Computed values

crystal; symmetry; method; average volume per atom [A^3/atom]
monoclinic Li2SOH2; Pm, no. 6; HSE06 hybrid DFT; 11.8